DFT results

Calculations on H on As's site in zinc-blende AlAs (F-43m) (neutral, H relaxed off the site, like an interstitial beside a vacancy, 1e20 defects/cm³, 300 K, relaxation-time approximation) with HSE06 (partly with r2SCAN force constants) + T-matrix and Boltzmann transport (remark: the same calculation in r2SCAN missed its lab check) yield a frequency below which phonons contribute 50% of κ_L of 1.5 THz and a Λ_ph at 50% cumulative κ_ph of 290 nm.

With r2SCAN+rVV10, we obtain for wurtzite Al0.75Sc0.25N with Hf on 8.33% of the cation sites and C on 8.33% of the anion sites (stress-free, one quasi-random Al32Sc12Hf4C4N44 cell, single domain) (remark: not checked against measurements) an e33 of 2.57 C/m², an e31 of -0.76 C/m², an e15 of -0.22 C/m² and a clamped-film piezoelectric coefficient e31,f of -2.23 C/m².

With r2SCAN on HSE06 geometries, we obtain for the F–N complex (FO–NO) in zinc oxide (charge +1, spin 1/2, about Cs symmetry, nucleus: Zn with 1 N at 1.91 Å and 2 O at 1.92 Å, 1.91 Å from the atom with the most spin) a ⁶⁷Zn quadrupolar coupling constant C_Q of 43.5 MHz and an integrated spin magnetization in the atom's Voronoi volume of 0.019 electrons.

With RPBE ΔSCF on r2SCAN+rVV10 geometries, we obtain for a C atom (bonded to 3 H and C) of intact adsorbed EtSH on uncovered (0001) face of ruthenium (surface coverage 0.99 nm⁻²) (remark: its lab check passed, but had no case like this; at best metastable, as a reacted form is lower) a C 1s core-electron binding energy (CEBE) from E_F on a scale anchored to one measured line of 285.18 eV.